Calculated properties

- the insertion of BBr into H3Si-Cl: CCSD(T) (PySCF, basis: cc-pV(T+d)Z) energy of the insertion transition state relative to the free reactants 33.87 kJ/mol
- C hopping along Si⁰-Si³⁺-O at a Si(110)/SiO2 interface, model H (entry 17: Si-Si 2.34 Å, Si-O-Si 129°): r²SCAN (VASP, relaxed, arrangements: 3) formation energy with the atom's chemical potential taken in crystalline Si 1.81 eV
- O adsorbed on monolayer Rh on Os(0001) under +3% strain: BEEF-vdW (VASP, free layers: 3, k points: 12, layers: 6) Ead of O at 1/4 ML coverage -1.82 eV, change in surface work function upon adsorption of 1/4 ML 0.49 eV
- Ga migration along the Si⁰-Si³⁺-O path at a rough Si(001)/SiO2 interface (entry 2, Si-Si bond length 2.27 Å, Si-O-Si angle 124°) in the +1 charge state: HSE06 (VASP, on relaxed structures, arrangements: 3, test path: True) energy barrier for the hop 4.09 eV
- chemisorbed O on 1 ML of Ir on Pt-covered Os(0001): r²SCAN (VASP, four layers) Ead of O at 1/4 ML coverage -2.21 eV
- Si hopping along Si²⁺-O-Si³⁺ at a Si(110)/SiO2 interface, model D (across 12: Si-O-Si 134°): hybrid DFT (HSE06) energy barrier for the hop 1.33 eV
- pathway for Al(SH) insertion into the H3Ge-GeH3 bond: CCSD(T) at the basis limit energy of the insertion transition state relative to the free reactants 99.86 kJ/mol, ΔE of reaction -113.37 kJ/mol
- migration of fluorine via Si⁰–Si³⁺–O in model H of the thick SiO2/Si(001) interface (entry 22: d(Si–Si) = 2.42 Å, ∠Si–O–Si = 142°): HSE06 (CP2K, on relaxed structures, arrangements: 3, mesh: 1) formation energy with the atom's chemical potential taken in crystalline Si -1.92 eV
- O adsorbed on monolayer Pd on Tc(0001) under +1% strain: the mean of r²SCAN and BEEF-vdW Ead of O at 1/4 ML coverage -0.87 eV, surface–subsurface layer swap energy with adsorbed O -0.60 eV atom⁻¹
- chemisorbed O on 1 ML of Mo on Pt-covered Pd(111): RPA (GPAW, k points: 12) Ead of O at 1/4 ML coverage -4.14 eV, ΔE_ads(O, 1/4 → 1/2 ML) -4.33 eV
- Cu Σ13(510) grain boundary (structure 2) with a vacancy at the tight site: DFT (r2SCAN) segregation energy per defect -1.40 eV, grain-boundary energy γGB 0.952 J m⁻², GB excess volume 0.257 Å, specific resistance AR 0.109 fΩ m²
- O adsorbed on monolayer Tc on Pt(111): the mean of r²SCAN and BEEF-vdW Ead of O at 1/4 ML coverage -3.84 eV, ΔE_ads(O, 1/4 → 1/2 ML) -3.41 eV, E_ads(O) from 1/2 to 1 ML -3.03 eV, change in surface work function upon adsorption of 1/4 ML -0.13 eV, perpendicular stretch frequency ν⊥ of O adatoms at 1/4 ML 466 cm⁻¹, surface–subsurface layer swap energy with adsorbed O 0.64 eV atom⁻¹
- a Σ3(111) grain boundary in Mo with C in hole 1: LDA (VASP, on a learned potential's structure, mesh ang: 32) segregation energy per defect -2.21 eV
- S substituting for Si in the film (site 1, 2 Ti and 4 Si neighbors) of the amorphous Ti0.50Si0.50/Si contact (wide sample 4): DFT (r2SCAN) volume change on adding the dopant 4.56 Å^3, residual energy after dopant removal -0.020 eV, residual volume change after dopant removal (absolute value) 2.0 Å^3
- O adsorbed on monolayer Pd on Ir(111) under +1% strain: r²SCAN (our DFT code, free layers: 2, k points: 12, layers: 6) Ead of O at 1/4 ML coverage -1.20 eV
- formation of ClH2Si–BF–Cl by insertion of BF into ClH2Si–Cl: CCSD(T) at the basis limit binding energy (BE) of the intermediate complex 5.73 kJ/mol, energy of the insertion transition state relative to the free reactants 44.87 kJ/mol, ΔE of reaction -164.94 kJ/mol